Within RPBE ΔSCF on r2SCAN+rVV10 geometries, a Co atom (bonded to 3 C, and to 2 Si and 2 Ni of the surface) of intact adsorbed CoCp(CO)2 on bare NiSi(010), in the setting Pnma, whose b is the shortest axis (coverage 0.89 per nm²) (remark: not checked against measurements; the thin slab distorts; the surface is metastable, as it has a lower form; partly dissociated, with a bond stretched by over 18%; less sure for a transition metal in a compound) is found to have a core-level Co 2p3/2 binding-energy shift (relative to Co bonded to 7 C in gaseous CoCp(CO)2, after adding the adsorbate-free surface's work function) of -2.78 eV.
Within PBEsol ΔSCF on r2SCAN+rVV10 geometries, a surface Co atom (bonded to 9 Co, and to C and Co of the adsorbate; level with the adsorbate-free surface's top heavy atom; one of 2 alike) beside intact adsorbed CoCp(CO)2 on adsorbate-free Co(0001) (coverage 1.19 per nm²) (remark: its lab check passed, but had no case like this; about the mean of a spin-split line) is found to have a Co 2p3/2 BE shift from the substrate signal of -0.06 eV.
Within r2SCAN ΔSCF on r2SCAN+rVV10 geometries, a Co atom (bonded to 4 C and Co, and to 2 Ru of the surface; one of 2 alike) of intact adsorbed dicobalt hexacarbonyl tert-butylacetylene on adsorbate-free Ru(0001) (coverage 0.63 per nm²) (remark: not checked against measurements; partly dissociated, with a bond stretched by over 18%; less sure for a transition metal in a compound) is found to have a core-level Co 2p3/2 binding-energy shift (relative to Co bonded to 5 C and Co in gaseous CCTBA, after adding the adsorbate-free surface's work function) of -2.62 eV, an initial-state part of the Co 2p3/2 shift (relative to Co bonded to 5 C and Co in gaseous CCTBA, after adding the adsorbate-free surface's work function) of -0.36 eV and a final-state (screening) part of the Co 2p3/2 shift (relative to Co bonded to 5 C and Co in gaseous CCTBA, after adding the adsorbate-free surface's work function) of -2.26 eV.
A Co atom (in C6H5CoO; bonded to 6 C, and to 4 Cu of the surface) of the adsorbed product of the step CoCp(CO)2 → Co(C5H5)(CO)* + CO* on adsorbate-free Cu(110) (coverage 0.93 per nm²) was studied in RPBE ΔSCF on r2SCAN+rVV10 geometries (remark: not checked against measurements; the product may have lower forms; less sure for a transition metal in a compound), where its core-level Co 2p3/2 binding-energy shift (relative to Co bonded to 7 C in gaseous CoCp(CO)2, after adding the adsorbate-free surface's work function) equals -3.62 eV.